{"compound": "VO2", "system": "slab cut parallel to the (100) plane, ~9 Å thick", "method": "PBE", "lattice constant a [Å]": 2.842, "unit-cell parameter b [Å]": 4.584, "nearest-neighbor distance averaged over all atoms [Å]": 1.843, "distance between the outermost atomic planes [Å]": 8.852}
{"compound": "Cs3TaO8", "space_group": "I-42m", "system": "N incorporated on the O sublattice (site 1 of 2), 1 in every 16 substituted", "method": "r2SCAN", "remark": "doubtful", "highest spin magnetic moment among all atomic sites [Bohr magnetons]": 0.487}
{"compound": "MgHfTiO5(100) surface", "space_group": "C2/m", "system": "10.0 Å thick", "method": "PBEsol", "nearest-neighbor distance averaged over all atoms [Å]": 1.909, "film thickness t from the outermost nuclear positions [Å]": 9.449, "shortest nearest-neighbor distance [Å]": 1.702}
{"compound": "GeBiSbTe4", "space_group": "R3m", "system": "sheet, 1 layer", "method": "LAK", "remark": "doubtful", "ionization potential [eV]": 5.16}